DFT results

With WC, we obtain for InAl3P4 in Amm2, no. 38 a computed minimum direct band gap of 1.383 eV.
Calculations on YScN2 in C2/m (-3% uniaxial strain along [010]) with LAK yield a computed minimum direct band gap of 1.058 eV.
Calculations on MgCd2Zn3Te6 in Cm, no. 8 ((010)-plane biaxial strain: -2.25%) with GW (G0W0 from r2SCAN) yield a computed minimum direct band gap of 2.061 eV.
With HSE06+D3, we obtain for Hf3PtS2Se6 in P2/m a computed minimum direct band gap of 0.926 eV.